When an O atom (in CO2; bonded to C, and to Hf of the surface) of reacted CO2 (turned into CHO3 (with OH from the slab, on Hf)) on HfO2 (amorphous, 6.7 surface OH per nm²) (θ = 0.84 nm⁻²) is calculated with PBEsol ΔSCF on r²SCAN+rVV10 geometries (remark: not checked against measurements; one small patch, and a learned potential made the glass; other products may be lower), the O 1s binding energy shift relative to O bonded to C in gas-phase CO2 is -5.14 eV.
When substitutional Al adjacent to O at an interstitial site in diamond cubic silicon [Fd-3m, no. 227] (charge +1, atom: O with 1 Al at 1.79 Å and 2 Si at 1.81 Å, part of the defect) is calculated with HSE06 ΔSCF on r²SCAN geometries (remark: such values missed their lab check; one k-point can split like atoms by about 0.3 eV), the ΔEB(O 1s) relative to O_i (q = 0) is 1.71 eV.
We ran PBEsol ΔSCF on r²SCAN geometries on a substitutional Zr impurity at the In site adjacent to the In vacancy in bixbyite indium oxide [Ia-3, no. 206] (charge -2, on the In site with 6 O at 2.18 Å and the In site with 6 O at 2.13 to 2.23 Å, atom: O with 1 Zr at 2.06 Å and 2 In at 2.07 to 2.11 Å, 2.1 Å from the defect) (remark: such values missed their lab check) and found that its O 1s core-level shift relative to the perfect crystal is -1.01 eV.
We ran HSE06 ΔSCF on r²SCAN geometries on an O atom (neighbours Zn at 1.95 Å (which has 4 O), Zn at 2.11 Å (4 O), In at 2.11 Å (6 O), In at 2.13 Å (5 O); 2.34 Å from the defect) at interstitial H (charge -1; as H on metal; nearest metals Zn at 1.6 Å, Zn at 1.7 Å, Zn at 2.9 Å, Zn at 3.1 Å and In at 3.3 Å) in low-density amorphous structure of InGaZnO4 at 5.53 grams per cubic centimetre (remark: not checked against measurements; a learned potential made the glass; usually not the lowest form at this charge; without the cell's charged background, about 0.2 eV higher per unit of positive charge) and found that its core-electron binding energy shift ΔCEBE of O 1s from the O mean in the defect-free film is -0.30 eV.
When an O atom (bonded to 4 La at 2.35 to 2.65 Å; 5.6 Å into the amorphous La2O3 from the interface) in a stack of a-La2O3 on a-SiO2 is calculated with r²SCAN ΔSCF on HSE06 geometries (remark: atoms' shifts narrowly missed their lab check; one small model of the interface), the oxygen 1s binding energy minus its average over the interior of the amorphous La2O3 layer is 0.00 eV.
When an O atom (of a hydroxyl; neighbours Ga at 2.06 Å (which has 5 O), Zn at 2.09 Å (5 O), Zn at 2.10 Å (4 O); H at 0.992 Å; 0.99 Å from the defect) at interstitial H (charge -1; as a hydroxyl; nearest metals Zn at 2.5 Å, Ga at 2.5 Å, In at 2.8 Å, Zn at 2.8 Å and In at 3.0 Å) in non-crystalline In–Ga–Zn oxide with [In]:[Ga]:[Zn] = 2:2:1 is calculated with r²SCAN ΔSCF (remark: a learned potential made the glass; metals trap two of the electrons, and in HSE06 such forms are almost never as stable as charge +1; without the cell's charged background, about 0.2 eV higher per unit of positive charge), the core-electron binding energy shift ΔCEBE of O 1s from the O mean in the defect-free film is 0.97 eV.
We ran r²SCAN ΔSCF on an O atom (neighbours Ga at 1.90 Å (which has 4 O), In at 2.22 Å (6 O), In at 2.32 Å (6 O)) in amorphous In-Ga-Zn oxide (In:Ga:Zn = 3:1:1) (defect-free, quenched sample 4) (remark: not checked against measurements; a learned potential made the glass) and found that its core-electron binding energy shift ΔCEBE of O 1s from the O mean in the defect-free film is -0.45 eV.
When the Zr vacancy adjacent to H at an interstitial site in ordered Hf0.5Zr0.5O2 [Pc, no. 7] (polar orthorhombic phase, Hf and Zr in alternate (001) planes, charge -1, atom: O with 1 O at 1.49 Å, 1 Zr at 2.14 Å and 2 Hf at 2.22 to 2.80 Å, 2.1 Å from the defect) is calculated with HSE06 ΔSCF on r²SCAN geometries (remark: such values missed their lab check), the O 1s core-level shift relative to the same site in the perfect crystal is 2.01 eV and the O 1s core-level shift with respect to the site-averaged pristine bulk value is 1.78 eV.
When a substitutional P impurity at the Si site in zircon-type hafnium silicate (charge +1, atom: O with 1 P at 1.54 Å and 2 Hf at 2.21 to 2.35 Å, 1.5 Å from the defect) is calculated with PBEsol ΔSCF on r²SCAN geometries (remark: such values missed their lab check), the O 1s core-level shift relative to the perfect crystal is 1.32 eV.
We ran PBEsol ΔSCF on r²SCAN geometries on an O atom (bonded to 1 Ti at 1.80 Å and 2 Al at 1.88 to 1.96 Å; 1.9 Å into the amorphous Al2O3 from the electrode's outer plane) in a stack of amorphous Al2O3 film with TiN(001) top and bottom electrodes and 5.2 × 10¹⁴ cm⁻² of extra oxygen (remark: atoms' shifts narrowly missed their lab check; one small model of the interface; the stack has a lower, rebuilt form; the shift's zero is unsure by a few tenths of an eV) and found that its oxygen 1s binding energy minus its average over the amorphous Al2O3 region 3 to 5.5 Å away from the metal is -0.75 eV, its initial-state shift of the oxygen 1s binding energy from its average in the amorphous Al2O3 at distances of 3 to 5.5 Å from the metal is 0.45 eV and its electronic relaxation contribution to the O 1s BE shift vs. the average over oxygen atoms 3 to 5.5 Å from the metal in amorphous Al2O3 is -1.20 eV.
When a substitutional Zr impurity at the Si site adjacent to interstitial O in α-quartz silica [P3_221, no. 154] (charge 0, atom: O with 1 O at 1.52 Å and 1 Zr at 2.04 Å, part of the defect) is calculated with HSE06 ΔSCF on r²SCAN geometries (remark: such values missed their lab check), the O 1s core-level shift relative to the perfect crystal is 0.51 eV.
We ran HSE06 ΔSCF on r²SCAN geometries on an O atom (of a hydroxyl; neighbours Ga at 1.83 Å (which has 4 O), Ga at 2.07 Å (5 O); H at 0.983 Å; 0.98 Å from the defect) at interstitial H (charge +1; as a hydroxyl; nearest metals Ga at 2.3 Å, Ga at 2.6 Å, Ga at 2.6 Å, Ga at 2.7 Å and Ga at 2.9 Å) in In-Ga-O in the amorphous phase (In:Ga at. ratio 1:5) (remark: a learned potential made the glass; without the cell's charged background, about 0.2 eV higher per unit of positive charge) and found that its core-electron binding energy shift ΔCEBE of O 1s from the O mean in the defect-free film is 1.06 eV.
We ran PBEsol ΔSCF on HSE06 geometries on an O atom (bonded to 2 Si at 1.59 to 1.72 Å with an angle of 130°; 2.3 Å from the defect's centre; 1.2 Å into the amorphous SiO2 from the interface) at interstitial H (charge -1; 0.1 Å into the Si from the interface) in a stack of Si(110)–SiO2 interface (remark: atoms' shifts narrowly missed their lab check; one small model of the interface) and found that its O 1s CLS vs. the same atom with the defect absent is -1.14 eV, its initial-state O 1s binding energy shift relative to the same atom in the defect-free structure is -1.09 eV and its final-state (screening) contribution to the O 1s binding energy shift relative to the same atom in the defect-free structure is -0.05 eV.
When an O atom (bonded to 1 C at 1.47 Å and 1 Si at 1.65 Å with an angle of 128°; 1.2 Å into the amorphous SiO2 from the interface) in a stack of SiO2 layer on the 4H-SiC(1-100) surface is calculated with r²SCAN ΔSCF on HSE06 geometries (remark: atoms' shifts narrowly missed their lab check; one small model of the interface), the oxygen 1s binding energy minus its average over the interior of the amorphous SiO2 layer is -0.35 eV.
When an O atom (neighbours In at 2.03 Å (which has 4 O), In at 2.12 Å (5 O), In at 2.25 Å (5 O), In at 2.30 Å (6 O); 1.85 Å from the defect) at an O vacancy (charge +2; the missing O was bonded to 2 In and 1 Zn; nearest metals In at 2.3 Å, In at 2.4 Å, Zn at 2.8 Å, In at 2.8 Å and In at 3.1 Å) in non-crystalline In–Ga–Zn oxide with [In]:[Ga]:[Zn] = 2:1:2 is calculated with HSE06 ΔSCF on r²SCAN geometries (remark: not checked against measurements; a learned potential made the glass; without the cell's charged background, about 0.2 eV higher per unit of positive charge), the core-electron binding energy shift ΔCEBE of O 1s from the O mean in the defect-free film is 0.73 eV.
We ran r²SCAN ΔSCF on substitutional P adjacent to O at an interstitial site in diamond-cubic germanium [Fd-3m, no. 227] (at the measured lattice, charge +1, atom: O with 1 P at 1.57 Å and 1 Ge at 1.84 Å, part of the defect) (remark: such values missed their lab check; one k-point can split like atoms by about 0.3 eV) and found that its ΔEB(O 1s) relative to O_i (q = 0) is 1.67 eV, its O 1s BE shift due to initial-state effects, relative to the O_i defect at q = 0 is 1.36 eV and its O 1s XPS shift due to final-state effects (referenced to interstitial oxygen in the 0 charge state) is 0.31 eV.